Calculated properties

compound  symmetry  system  functional  remark  N↑ − N↓ in the atom's Voronoi cell [electrons]
diamond cubic Si  Fd-3m  interstitial Sc, charge 0, spin 3/2, about Td symmetry, nucleus: Si with 4 Si at 2.32 to 2.35 Å, 4.82 Å from the atom with the most spin, mean of 4 alike  PBEsol on HSE06 geometries  the ground state is unsure; sensitive to the k-mesh  0.016